Simulation summary

[DFT (r2SCAN)] cubic Mg1 Rh2 Sn1 (Fm-3m): unscreened free-carrier plasma energy ħω_p = 4.70 eV, lowest plasmon frequency = 18.25 eV, solar absorptance αs (opaque) = 47 %, daylight transmittance of a 10 nm film = 29 %, mean ε2 over 800–2500 nm (interband only, no Drude term) = 21
[DFT (r2SCAN)] Dy2NiAs2 (P63/mmc): unscreened free-carrier plasma energy ħω_p = 2.14 eV, lowest of the three principal unscreened plasma energies = 1.66 eV, lowest plasmon frequency = 0.56 eV, transparency window width above the plasmon energy = 0.00 eV, solar absorptance αs (opaque) = 57 %, daylight transmittance of a 10 nm film = 34 %
[DFT (r2SCAN)] La5Ru3In2 (I213): unscreened free-carrier plasma energy ħω_p = 1.58 eV, lowest plasmon frequency = 11.09 eV, solar absorptance αs (opaque) = 44 %, daylight transmittance of a 10 nm film = 18 %, mean ε2 over 800–2500 nm (interband only, no Drude term) = 34
[DFT (r2SCAN)] CaPdZn2Ga (Imm2): unscreened free-carrier plasma energy ħω_p = 6.09 eV, lowest of the three principal unscreened plasma energies = 5.62 eV, lowest plasmon frequency = 12.59 eV, plasmonic quality factor −ε1/ε2 at 633 nm = 1.1, solar absorptance αs (opaque) = 26 %, daylight transmittance of a 10 nm film = 35 %
[DFT (r2SCAN)] monoclinic Al3 Ca4 Cu2 (C2/m): unscreened free-carrier plasma energy ħω_p = 3.45 eV, lowest of the three principal unscreened plasma energies = 2.87 eV, lowest plasmon frequency = 11.38 eV, plasmonic quality factor −ε1/ε2 at 633 nm = 0.71, solar absorptance αs (opaque) = 36 %, daylight transmittance of a 10 nm film = 36 %
[DFT (r2SCAN)] RuRhPd2 (R3m): unscreened free-carrier plasma energy ħω_p = 6.30 eV, lowest of the three principal unscreened plasma energies = 5.79 eV, lowest plasmon frequency = 8.98 eV, plasmonic quality factor −ε1/ε2 at 633 nm = 0.56, solar absorptance αs (opaque) = 24 %, daylight transmittance of a 10 nm film = 11 %
[DFT (r2SCAN)] hexagonal Ba1 In2 Sn3 (P6/mmm): unscreened free-carrier plasma energy ħω_p = 6.92 eV, lowest of the three principal unscreened plasma energies = 5.71 eV, lowest plasmon frequency = 10.94 eV, plasmonic quality factor −ε1/ε2 at 633 nm = 1.1, solar absorptance αs (opaque) = 21 %, daylight transmittance of a 10 nm film = 22 %
[DFT (r2SCAN)] tetragonal Ta2 W3 (P4/mmm): unscreened free-carrier plasma energy ħω_p = 7.17 eV, lowest of the three principal unscreened plasma energies = 6.55 eV, plasmonic quality factor −ε1/ε2 at 633 nm = 0.19, solar absorptance αs (opaque) = 36 %, daylight transmittance of a 10 nm film = 24 %, width of the photon-energy range with hyperbolic dispersion = 0.00 eV
[DFT (r2SCAN)] cubic Ga6 Mg4 Pd7 (Im-3m): unscreened free-carrier plasma energy ħω_p = 5.50 eV, lowest plasmon frequency = 14.50 eV, plasmonic quality factor −ε1/ε2 at 633 nm = 0.94, solar absorptance αs (opaque) = 29 %, daylight transmittance of a 10 nm film = 30 %, mean ε2 over 800–2500 nm (interband only, no Drude term) = 45
[DFT (r2SCAN)] Ta8B11 (Imm2): unscreened free-carrier plasma energy ħω_p = 4.17 eV, lowest of the three principal unscreened plasma energies = 3.84 eV, solar absorptance αs (opaque) = 43 %, daylight transmittance of a 10 nm film = 21 %, mean ε2 over 800–2500 nm (interband only, no Drude term) = 37
[DFT (r2SCAN)] Y2PtCuGa4 (Amm2): unscreened free-carrier plasma energy ħω_p = 3.39 eV, lowest of the three principal unscreened plasma energies = 2.67 eV, lowest plasmon frequency = 14.27 eV, solar absorptance αs (opaque) = 45 %, daylight transmittance of a 10 nm film = 22 %, width of the photon-energy range with hyperbolic dispersion = 0.00 eV
[DFT (r2SCAN)] hexagonal Ba1 Sn3 (P6_3/mmc): unscreened free-carrier plasma energy ħω_p = 5.25 eV, lowest of the three principal unscreened plasma energies = 2.67 eV, lowest plasmon frequency = 11.26 eV, solar absorptance αs (opaque) = 40 %, daylight transmittance of a 10 nm film = 22 %, width of the photon-energy range with hyperbolic dispersion = 0.55 eV
[DFT (r2SCAN)] monoclinic ordered MgHf0.5Zr1.5N3 (C2/m): unscreened free-carrier plasma energy ħω_p = 4.95 eV, lowest of the three principal unscreened plasma energies = 4.73 eV, lowest plasmon frequency = 1.91 eV, transparency window width above the plasmon energy = 0.49 eV, solar absorptance αs (opaque) = 49 %, daylight transmittance of a 10 nm film = 88 %
[DFT (r2SCAN)] monoclinic Cu1 Ir3 (C2/m): unscreened free-carrier plasma energy ħω_p = 6.07 eV, lowest of the three principal unscreened plasma energies = 3.37 eV, plasmonic quality factor −ε1/ε2 at 633 nm = 0.66, solar absorptance αs (opaque) = 25 %, daylight transmittance of a 10 nm film = 11 %, width of the photon-energy range with hyperbolic dispersion = 0.00 eV
[DFT (r2SCAN)] tetragonal C1 Ru1 Sn1 Y2 (P4/mmm): unscreened free-carrier plasma energy ħω_p = 4.98 eV, lowest of the three principal unscreened plasma energies = 4.57 eV, lowest plasmon frequency = 15.59 eV, plasmonic quality factor −ε1/ε2 at 633 nm = 0.04, solar absorptance αs (opaque) = 43 %, daylight transmittance of a 10 nm film = 26 %
[DFT (r2SCAN)] tetragonal La1 Pd2 Si2 (I4/mmm): unscreened free-carrier plasma energy ħω_p = 5.23 eV, lowest of the three principal unscreened plasma energies = 4.57 eV, lowest plasmon frequency = 14.33 eV, plasmonic quality factor −ε1/ε2 at 633 nm = 0.35, solar absorptance αs (opaque) = 42 %, daylight transmittance of a 10 nm film = 44 %
[DFT (r2SCAN)] hexagonal As1 Co1 Ta1 (P-62m): unscreened free-carrier plasma energy ħω_p = 2.38 eV, lowest of the three principal unscreened plasma energies = 2.16 eV, lowest plasmon frequency = 22.35 eV, solar absorptance αs (opaque) = 46 %, daylight transmittance of a 10 nm film = 21 %, width of the photon-energy range with hyperbolic dispersion = 0.00 eV
[DFT (r2SCAN)] tetragonal Au3 Ga4 Si1 Sr2 (P-4m2): unscreened free-carrier plasma energy ħω_p = 4.92 eV, lowest of the three principal unscreened plasma energies = 3.25 eV, lowest plasmon frequency = 12.61 eV, plasmonic quality factor −ε1/ε2 at 633 nm = 0.68, solar absorptance αs (opaque) = 34 %, daylight transmittance of a 10 nm film = 31 %
[DFT (r2SCAN)] tetragonal Nb1 Ni5 Zn2 (I4/mmm): unscreened free-carrier plasma energy ħω_p = 3.08 eV, lowest of the three principal unscreened plasma energies = 2.63 eV, lowest plasmon frequency = 15.06 eV, plasmonic quality factor −ε1/ε2 at 633 nm = 0.08, solar absorptance αs (opaque) = 38 %, daylight transmittance of a 10 nm film = 12 %
[DFT (r2SCAN)] B2 DyZn: unscreened free-carrier plasma energy ħω_p = 4.29 eV, lowest plasmon frequency = 12.96 eV, solar absorptance αs (opaque) = 47 %, daylight transmittance of a 10 nm film = 25 %, mean ε2 over 800–2500 nm (interband only, no Drude term) = 18
[DFT (r2SCAN)] La2RuIr3As4 (P-4m2): unscreened free-carrier plasma energy ħω_p = 3.25 eV, lowest of the three principal unscreened plasma energies = 2.19 eV, lowest plasmon frequency = 17.77 eV, solar absorptance αs (opaque) = 50 %, daylight transmittance of a 10 nm film = 28 %, width of the photon-energy range with hyperbolic dispersion = 0.00 eV
[DFT (r2SCAN)] tetragonal Co4 Si6 Sr1 (I-42m): unscreened free-carrier plasma energy ħω_p = 2.49 eV, lowest of the three principal unscreened plasma energies = 1.52 eV, lowest plasmon frequency = 18.81 eV, solar absorptance αs (opaque) = 54 %, daylight transmittance of a 10 nm film = 20 %, width of the photon-energy range with hyperbolic dispersion = 0.00 eV
[r2SCAN+rVV10] monoclinic Bi2 Sn2 Sr1 (P2_1/m): unscreened free-carrier plasma energy ħω_p = 3.15 eV, lowest of the three principal unscreened plasma energies = 2.33 eV, lowest plasmon frequency = 12.90 eV, plasmonic quality factor −ε1/ε2 at 633 nm = 0.39, solar absorptance αs (opaque) = 34 %, daylight transmittance of a 10 nm film = 17 %
[DFT (r2SCAN)] tetragonal Ca2 Ga12 Pt1 (P4/mmm): unscreened free-carrier plasma energy ħω_p = 5.01 eV, lowest of the three principal unscreened plasma energies = 2.32 eV, lowest plasmon frequency = 14.01 eV, solar absorptance αs (opaque) = 37 %, daylight transmittance of a 10 nm film = 16 %, width of the photon-energy range with hyperbolic dispersion = 0.00 eV